Simulation summary

- wurtzite gallium nitride [P63mc, No. 186], defect pair of an Al-for-Ga substitution and the Ga vacancy (Al_Ga–V_Ga), charge 0, spin 3/2, about Cs symmetry, nucleus: Ga with 4 N at 1.93 to 1.95 Å, 1.93 Å from the atom with the most spin, mean of 2 alike: r2SCAN on HSE06 geometries C_Q(⁶⁹Ga) -6.90 MHz, atomic spin population (Voronoi partitioning) -0.004 electrons